Calculated properties

barium tin oxide (BaSnO2) (space group P21/c) was studied in PBEsol, where its mean separation ⟨d⟩ between barium and its 6 closest neighbors equals 2.805 angstrom.